First-principles data

W(110) (clean surface), reaction Y(MeCp)3 → C18H20Y* + H* (by C-H scission; Y(MeCp)3 = tris(methylcyclopentadienyl)yttrium) at a full inhibitor layer of aniline (bound by aniline → C6H6N* + ½ H2; 2.7 per nm²), cell footprint 1.48 nm², gas pressure set to 10 Pa | transition-state theory on r²SCAN+rVV10 (remark: not checked against measurements; assumes that the H is carried off; the inhibitors move aside, over an unknown barrier; with estimated vibrations) | log10 of the net rate per site in s⁻¹, ignoring competing reactions (150 °C): -2.1 | log10 of the net rate per site in s⁻¹, ignoring competing reactions (250 °C): -2.3 | log10 of the net rate per site in s⁻¹, ignoring competing reactions (350 °C): -2.3
a-HfO₂ (6.7 OH/nm²), reaction O-H* + Y(MeCp)3 → O-Y(MeCp)2* + MeCpH (Y(MeCp)3 = tris(methylcyclopentadienyl)yttrium) at a full inhibitor layer of butanethiol (bound by BuSH + OH* → C4H9S* + H2O; 3.3 per nm²), cell footprint 1.19 nm², gas pressure set to 10 Pa | transition-state theory on HSE06-D3(BJ)//r²SCAN+rVV10 (remark: not checked against measurements; a spectator ligand has slipped on or left its metal; a surface atom is drawn up, over an unknown barrier; an unconfirmed saddle; crowded by its periodic images; one patch of a glass that a learned potential made; the separated products may be too high; with estimated vibrations) | log10 of the net rate per site in s⁻¹, ignoring competing reactions (150 °C): -18.1 | log10 of the net rate per site in s⁻¹, ignoring competing reactions (250 °C): -15.3 | log10 of the net rate per site in s⁻¹, ignoring competing reactions (350 °C): -13.3
bare Ru(0001), reaction Al(iBu)3 → Al(iBu)2* + iBu* (Al(iBu)3 = triisobutylaluminium) at a full inhibitor layer of butanethiol (bound by BuSH → C4H9S* + ½ H2; 5.7 per nm²), less one molecule per cell,, 1.57 nm² cell, gas at 10 Pa | transition-state theory on optB88-vdW//r²SCAN+rVV10 (remark: not checked against measurements; from a constrained structure, not a true saddle; the final products' energy is unknown; with estimated vibrations) | log10 of the net rate per site in s⁻¹, ignoring competing reactions (150 °C): -41.4 | log10 of the net rate per site in s⁻¹, ignoring competing reactions (250 °C): -34.0 | log10 of the net rate per site in s⁻¹, ignoring competing reactions (350 °C): -28.9
bare cubic TaN(100), distorted, reaction Mo(cht)(CO)3 → Mo(cht)(CO)2* + CO* (Mo(cht)(CO)3 = tricarbonyl(cycloheptatriene)molybdenum), 1.54 nm² cell, gas at 10 Pa | transition-state theory on optB88-vdW//r²SCAN+rVV10 (remark: r2SCAN+rVV10 missed its lab check on sticking probabilities; a structure isn't fully relaxed; its electronic state is in doubt; the adsorbed molecule has a nearly broken bond; the ideal slab's distortion is peculiar to this cell; the product can fall back, so it assumes a further step that takes 1 s; with estimated vibrations) | log10 of the net rate per site in s⁻¹, ignoring competing reactions (150 °C): -7.3 | log10 of the net rate per site in s⁻¹, ignoring competing reactions (250 °C): -5.9 | log10 of the net rate per site in s⁻¹, ignoring competing reactions (350 °C): -5.0 | log10 of the net rate per site in s⁻¹, ignoring competing reactions (450 °C): -4.2
amorphous Al₂O₃ with 7.2 OH per nm², carrying the product of O-H* + MoOF₄ → O-MoOF₃* + HF, reaction MoOF3* + H2 → MoHOF2* + HF, cell footprint 1.11 nm², gas pressure set to 10 Pa | transition-state theory on rev-vdW-DF2//r²SCAN+rVV10 (remark: not checked against measurements; a lower path may exist; one patch of a glass that a learned potential made; the slab has a lower form) | log10 of the net rate per site in s⁻¹, ignoring competing reactions (150 °C): -13.2 | log10 of the net rate per site in s⁻¹, ignoring competing reactions (250 °C): -10.2 | log10 of the net rate per site in s⁻¹, ignoring competing reactions (350 °C): -8.2 | log10 of the net rate per site in s⁻¹, ignoring competing reactions (450 °C): -6.7
OH-terminated wurtzite ZnO(0001) with a bridging hydroxyl density of 5.6 nm⁻², reaction Hf(NEtMe)4 → Hf(NEtMe)3* + NEtMe* (with further changes of bonds; Hf(NEtMe)4 = tetrakis(ethylmethylamido)hafnium), cell footprint 1.08 nm², gas pressure set to 10 Pa | transition-state theory on rev-vdW-DF2//r²SCAN+rVV10 (remark: this method missed its lab check on sticking probabilities; crowded by its periodic images; includes a rearrangement of the surface; other bonds change too; the polar slab has an unscreened field) | log10 of the net rate per site in s⁻¹, ignoring competing reactions (150 °C): 4.1 | log10 of the net rate per site in s⁻¹, ignoring competing reactions (250 °C): 4.0 | log10 of the net rate per site in s⁻¹, ignoring competing reactions (350 °C): 4.0 | log10 of the net rate per site in s⁻¹, ignoring competing reactions (450 °C): 1.9
Cu(111) (clean surface), reaction [C4H9S]* + AlH3(NMe3) → [C4H9S]AlH3* + NMe3 (AlH3(NMe3) = trihydrido(trimethylamine)aluminium) at a full inhibitor layer of butanethiol (bound by BuSH → C4H9S* + ½ H2; 6.1 per nm²), cell footprint 1.48 nm², gas pressure set to 10 Pa | transition-state theory on r²SCAN+rVV10 (remark: not checked against measurements; a higher saddle may lie on the way; with estimated vibrations) | log10 of the net rate per site in s⁻¹, ignoring competing reactions (150 °C): -26.8 | log10 of the net rate per site in s⁻¹, ignoring competing reactions (250 °C): -21.6 | log10 of the net rate per site in s⁻¹, ignoring competing reactions (350 °C): -18.1
bare TiN(100), reaction Co(CO)3(NO) → O* + C3CoNO3* at a full inhibitor layer of aniline (bound by aniline → C6H6N* + ½ H2; 4.5 per nm²), less one molecule per cell,, 1.78 nm² cell, gas at 10 Pa | transition-state theory on r²SCAN+rVV10 (remark: not checked against measurements; from a constrained structure, not a true saddle; the top may be a constrained point on the way into the layer; with estimated vibrations) | log10 of the net rate per site in s⁻¹, ignoring competing reactions (150 °C): 1.8 | log10 of the net rate per site in s⁻¹, ignoring competing reactions (250 °C): 1.1 | log10 of the net rate per site in s⁻¹, ignoring competing reactions (350 °C): 0.4
disordered RuO₂ on Ru(0001) with an OH density of 3.8 nm⁻² (ruthenium native-oxide model), reaction Zr(NMe2)4 → C8H23N4Zr* + H* (by C-H scission; Zr(NMe2)4 = tetrakis(dimethylamido)zirconium), cell footprint 1.57 nm², gas pressure set to 10 Pa | transition-state theory on r²SCAN+rVV10 (remark: this method missed its lab check on sticking probabilities; includes a change of the surface's moments; includes a rearrangement of the surface; its electronic state is in doubt; one patch of a glass that a learned potential made; the product can fall back, so it assumes a further step that takes 1 s; with estimated vibrations) | log10 of the net rate per site in s⁻¹, ignoring competing reactions (150 °C): -3.9 | log10 of the net rate per site in s⁻¹, ignoring competing reactions (250 °C): -0.7 | log10 of the net rate per site in s⁻¹, ignoring competing reactions (350 °C): 1.3 | log10 of the net rate per site in s⁻¹, ignoring competing reactions (450 °C): 1.6
NH₂/NH-terminated amorphous Si₃N₄ (4.3 NH₂/nm², 4.3 NH/nm²), reaction Ru(tmm)(CO)3 → Ru(tmm)(CO)2* + CO (Ru(tmm)(CO)3 = tricarbonyl(trimethylenemethane)ruthenium) at a full inhibitor layer of octylphosphonic acid (bound by OctPO3H2 + NH2* → PC8H18O3* + NH3; 4.3 per nm²), less one molecule per cell,, cell footprint 1.16 nm², gas pressure set to 10 Pa | transition-state theory on optB88-vdW//r²SCAN+rVV10 (remark: not checked against measurements; a lower path may exist; a structure isn't fully relaxed; energies may be too low, as the slab itself rearranged; from a constrained structure, not a true saddle; its edge-sharing tetrahedra may be unusually reactive; one patch of a glass that a learned potential made; the final products' energy is unknown; the reference layer relaxed to a lower form; the slab has a lower form; with estimated vibrations) | log10 of the net rate per site in s⁻¹, ignoring competing reactions (150 °C): -72.9 | log10 of the net rate per site in s⁻¹, ignoring competing reactions (250 °C): -59.0 | log10 of the net rate per site in s⁻¹, ignoring competing reactions (350 °C): -49.5
Co(0001) with 1 ML of H in fcc hollow sites, reaction MoO2Cl2 → MoO2Cl* + Cl*, cell footprint 0.84 nm², gas pressure set to 10 Pa | transition-state theory on rev-vdW-DF2//r²SCAN+rVV10 (remark: this method missed its lab check on sticking probabilities; an unconfirmed saddle; another reaction may be faster; the product can fall back, so it assumes a further step that takes 1 s; with estimated vibrations) | log10 of the net rate per site in s⁻¹, ignoring competing reactions (150 °C): -24.7 | log10 of the net rate per site in s⁻¹, ignoring competing reactions (250 °C): -22.4 | log10 of the net rate per site in s⁻¹, ignoring competing reactions (350 °C): -20.7 | log10 of the net rate per site in s⁻¹, ignoring competing reactions (450 °C): -19.5
a-SiO₂ (4.1 OH/nm²), reaction O-[C3H9Si]* + AlH3(NMe3) → O-AlH2(NMe3)* + [C3H9Si]H (AlH3(NMe3) = trihydrido(trimethylamine)aluminium) at a full inhibitor layer of (dimethylamino)trimethylsilane (bound by SiMe3(NMe2) + H* → SiC3H9* + C2H7N; 2.8 per nm²), cell footprint 1.45 nm², gas pressure set to 10 Pa | transition-state theory on optB88-vdW//r²SCAN+rVV10 (remark: not checked against measurements; one patch of a glass that a learned potential made; the slab has a lower form; with estimated vibrations) | log10 of the net rate per site in s⁻¹, ignoring competing reactions (150 °C): -7.7 | log10 of the net rate per site in s⁻¹, ignoring competing reactions (250 °C): -6.4 | log10 of the net rate per site in s⁻¹, ignoring competing reactions (350 °C): -5.5